Computed values

At the RPBE//rev-vdW-DF2 level, the surface reaction IrCl(CO)3(ads) + Si(ads) → Ir(CO)3(ads) + SiCl(ads) on Ir(111) bearing 7.8 preadsorbed Si per nm² (slab area 1.03 × 10⁻¹⁴ cm² per cell) (remark: the barrier may be far too high, as the path may not begin at the reactant's lowest pose; only an estimate, as no saddle converged) shows a ΔE_a,app (covered − clean), with gas-phase reference states of 1.91 eV.
At the RPBE//rev-vdW-DF2 level, chd* → cyclo[CH2CHCHCHCHCH]* + H* on Rh(111) with 9.9 F nm⁻² preadsorbed (1.01 nm² cell, chd: 1,3-cyclohexadiene) (remark: the clean surface's value is doubtful) shows a ΔE_a,app (covered − clean), with gas-phase reference states of 0.15 eV.